Simulation summary

non-crystalline HfO2 with 6.7 surface OH groups per square nanometer, reaction [C4H10O3P]H* + HfI4 → [C4H10O3P]HfI3* + HI at a full inhibitor layer of butylphosphonic acid (bound by BuPO3H2 + OH* → PC4H10O3* + H2O; 3.3 per nm²), 1.19 nm² periodic slab, gas held at 10 Pa by transition-state theory on rev-vdW-DF2//r2SCAN+rVV10 (remark: not checked against measurements; from a constrained structure, not a true saddle; one patch of a glass that a learned potential made; the top may be a constrained point on the way into the layer; with estimated vibrations) -> common logarithm of the net per-site reaction rate in s⁻¹ at 150 °C, competition from other reactions ignored -1.2, common logarithm of the net per-site reaction rate in s⁻¹ at 250 °C, competition from other reactions ignored -1.3, common logarithm of the net per-site reaction rate in s⁻¹ at 350 °C, competition from other reactions ignored -1.4